Computed values

| formula | space group | functional | density of states N(E) averaged over approximately E_F ± 0.2 eV [states/eV per atom] |
|---|---|---|---|
| Ti2NiGa | P4/mmm, No. 123 | PBEsol+SOC | 1.003 |